Calculated properties

Formula & Space group & System & observed & Theory & Result \\
\hline
Al$_3$BN$_4$ & P-42m & neutral v$_{Al}$ defect (site 1 of 2), +2.4% biaxial strain in the (001) plane, 32-atom supercell & - & PW91 & total spin moment m$_s$ of the cell 3 μ_B; highest spin magnetic moment among all atomic sites 0.533 μ_B \\
(100)-oriented WTiO$_4$ surface & Imm2 & 4.0 Å thick & - & revPBE & electron affinity 3.67 eV \\
CSi$_4$ & C2/m & neutral v$_{Si}$ defect (site 2 of 4), cell size N$_{atoms}$ = 30 & - & revPBE & D(E) averaged from about 0.4 eV below to about 0.4 eV above E$_F$ 0.119 states/eV per atom \\
scheelite-type BiAsO$_4$ & - & - & BiAsO4 (phase not stated): formation enthalpy -795.21 kJ/mol (298.15 K) & SevenNet-0 (machine-learned potential) & formation energy -1.34 eV atom⁻¹ \\
Ba3SrF8 & Pm-3m & - & - & DFT-LDA & polycrystalline transverse sound velocity 2.445 km/s; Debye temperature (elastic) 313.4 K \\
(111)-oriented fluorite CaF$_2$ surface & - & 6.4 Å thick & bulk CaF2 (Fm-3m): band gap 12.0 eV (298 K) & HSE06@PBE & theoretical E$_{gap}$ 8.55 eV \\
Cd$_2$Bi$_2$O$_4$BrCl & Pm & - & - & optB86b-vdW & V/N 19.7 Å³ per atom \\
(11-20)-oriented Ag surface & R-3m & 5.7 Å thick & Ag (phase not stated): mean surface energy 1.12 J/m² (at melting point) & DFT (PBEsol) & E$_{surf}$ 1.19 J/m2 \\